formula; symmetry; case; method; remark; result
wurtzite CdS (P63mc) with Cl on 2.78% of the S sites (5.5×10²⁰ cm⁻³); -; periodic array of neutral dopants, at the undoped r2SCAN+rVV10 lattice, no spin-orbit coupling; r²SCAN; not checked against measurements; cell volume times rms matrix element of the dopant potential between conduction states separated by 0.47 Å⁻¹ and lying 0.85 eV from the band edge 59 eV Å³
Ni3Si; Pm-3m; added V atom, having taken the site of one Ni, which it pushed off; r²SCAN; -; "QTAIM atomic charge q(V) 1.16 e; magnetic moment on the V atom 1.04 μB; relaxation volume 22.7 Å3; minimum V-Ni distance 2.46 angstrom; minimum V-Si distance 2.60 angstrom"
hydroxylated (0001) surface of α-Al₂O₃ with a bridging OH density of 15.3 nm⁻²; -; "O atom (in C10H14IrO4; bonded to C; accepting 2 H bonds from O) of the adsorbed product of the step O-H* + Ir(acac)3 → O-Ir(acac)2* + Hacac, coverage 0.73 per nm²"; HSE06 ΔSCF on r2SCAN+rVV10 geometries; "not checked against measurements; the product may have lower forms"; core-level O 1s binding-energy shift (relative to O bonded to C and Ir in gaseous Ir(acac)3) -2.51 eV
GaAs; F-43m; As on Ga's site at the As core of the Frank partial of vacancy type, Burgers vector 1/3⟨111⟩, line along ⟨110⟩, fault plane (111), lowest core structure found, one defect per 16.0 Å of line; r²SCAN; "this method missed its lab check in Si; the clean core has a lower form, which was corrected for"; "defect–dislocation binding energy at E_F = E_V + 0.09 eV, positive for attraction 0.90 eV; defect–dislocation binding energy at E_F = E_V + 0.85 eV, positive for attraction 1.54 eV"
zeta-niobium(V) oxide; -; sodium at the niobium position; HSE; this charge state isn't settled; "minimum Na–O interatomic distance in charge state +4 2.16 angstrom; sodium displacement from the lattice site in the +4 charge state 0.07 angstrom; minimum Na–O interatomic distance in charge state +1 2.17 angstrom; sodium displacement from the lattice site in the +1 charge state 0.31 angstrom; minimum Na–O interatomic distance in charge state 0 2.19 angstrom; sodium displacement from the lattice site in the 0 charge state 0.20 angstrom"
isolated Hf⁰–Hg⁰ atom pair; -; lowest electronic state found, the interaction energy over the bare nuclei's repulsion; scalar-relativistic r2SCAN; not checked against measurements; "screening function of the repulsive pair potential at 0.45 Å 0.0413; screening function of the repulsive pair potential at 0.5 Å 0.0323; screening function of the repulsive pair potential at 0.6 Å 0.0197; screening function of the repulsive pair potential at 0.7 Å 0.0126; screening function of the repulsive pair potential at 0.8 Å 0.00830; screening function of the repulsive pair potential at 0.9 Å 0.00555"
reaction RuCp2* → Ru(Cp)* + (Cp)* on Ru(10-15) precovered with 1.8 (Cp) per nm²; -; 1.69 nm² cell; optB88-vdW//rev-vdW-DF2; "the same calculation in rev-vdW-DF2 missed its lab check on clean surfaces' barriers; an adsorbate's ring lies on the surface, and has nearly left its metal"; forward barrier E_a,fwd, referenced to the adsorbed reactant 0.11 eV
solid Fe(C9H14P)(C5H5) (C9H14P has SMILES CC(C)(C)[PH+]=C1C=CC=C1); -; molecular crystal, space group P212121, 4 formula units per primitive cell; rev-vdW-DF2; -; "dens. 1.421 g/cc; smallest of the lattice parameters a, b and c 5.805 angstrom; second-shortest cell length 9.859 angstrom; largest lattice constant 22.389 angstrom; lowest optical phonon frequency at q = 0 21 1/cm"
palladium silicide; No. 189; Fe2P-type structure, in tension along [0001], other stresses relaxed; r²SCAN; -; "transverse strain perpendicular to the loading direction and to [21̄1̄0] at 1% tensile strain -0.4 %; transverse strain perpendicular to the loading direction and to [21̄1̄0] at 2.5% tensile strain -0.9 %; transverse strain perpendicular to the loading direction and to [21̄1̄0] at 5% tensile strain -1.8 %; transverse strain perpendicular to the loading direction and to [21̄1̄0] at 7.5% tensile strain -2.6 %; transverse strain perpendicular to the loading direction and to [21̄1̄0] at 10% tensile strain -3.3 %"
O-covered Ir(111) (0.25 ML, fcc sites, 2×2); -; reacted SiH3(NMe2) (split into C2H7NSi (on Ir and O), H (on Ir) and OH (with O from the slab, with no bond to the surface)), coverage 0.98 per nm²; r2SCAN on r2SCAN+rVV10 geometries; other products may be lower; post-adsorption work function φ 5.05 eV
Mo2C; Pbcn; ζ-Fe2N-type structure, axes a < c < b, in shear on (010) along [100], other stresses relaxed; RPBE; -; "true shear stress at a shear strain of 1.4% 2.51 GPa; true shear stress at a shear strain of 3.5% 6.20 GPa; true shear stress at a shear strain of 7% 12.0 GPa; true shear stress at a shear strain of 10.5% 17.1 GPa; true shear stress at a shear strain of 14% 21.0 GPa"
pristine bixbyite-type In₂O₃(111); -; F atom (bonded to 3 In of the surface) of reacted ClF3 (split into ClF2 (on In and O) and F (on In)), coverage 0.56 per nm²; HSE06 ΔSCF on r2SCAN+rVV10 geometries; "not checked against measurements; other products may be lower"; F 1s BE shift from the 3-atom average of F bonded to Cl in gas-phase ClF₃ -3.56 eV
amorphous In-Ga-O with In:Ga = 1:2; -; H on metal at an O vacancy holding two H (charge +2); r²SCAN; "such values missed their lab check, which had only other elements; a learned potential made the glass; some sites aren't minima in HSE06; some sites include a lasting rearrangement of the glass"; "mean magnitude of the ²H quadrupolar coupling constant C_Q over 8 sites 0.068 MHz; ²H quadrupole coupling e²qQ/h (C_Q), smallest magnitude among 8 sites 0.038 MHz; maximum magnitude of the ²H quadrupolar coupling constant C_Q over 8 sites 0.092 MHz; standard deviation (1σ) of the magnitude of the ²H quadrupolar coupling constant C_Q over 8 sites 0.017 MHz; ⟨abs(C_Q)⟩ of ²H over 3 sites bonded to 1 Ga 0.077 MHz; ⟨abs(C_Q)⟩ of ²H over 3 sites bonded to 2 Ga 0.063 MHz"
aqueous-phase ligand exchange [Pt(C₂H₄NO₂)(H₂O)₂]⁺ + C₂H₄NO₂⁻ → [Pt(C₂H₄NO₂)₂] + 2 H₂O; -; ligand, in any protonation state: glycinate; ωB97M-V/SMD//B3LYP-D4 with 12 explicit outer waters; "this method missed its lab check; the method's mean absolute error on like measurements is 2.5 log units"; "log K for binding at 25 °C 13.8; standard Gibbs free energy change for the reaction at 25 °C -78.6 kJ mol⁻¹"
SiCO glass without hydrogen (carbon content 9 at.%, represented by Si₄₂C₁₀O₆₄); -; reaction Si-C + CH3OH → Si-OCH3 + H-C of one molecule with one Si-C bond, mean over 3 typical bonds; PBE0-D3(BJ) on r2SCAN+rVV10 geometries; "barely checked against measurements; the glass is a bond-switching model; probably about 0.2 eV too low, to judge by coupled cluster on molecules; at some sites it includes the molecule's move from another atom, where it may react more easily"; E_a (from the molecule's lowest state next to the bond) 3.43 eV
m-hafnia; -; complex of nitrogen at the oxygen position and nitrogen at the oxygen position, on the O site with 3 Hf neighbours at a mean 2.08 Å and the O site with 3 Hf neighbours at a mean 2.08 Å, net spin 1 μB at charge +3 and 2 μB at charge +2, in a metastable form at charge +2; r²SCAN; "it has rearranged away from the named sites; this method missed its lab check"; "(3+/2+) triple donor level above the valence band 1.57 eV; (3+/2+) triple donor level below the conduction band 3.02 eV"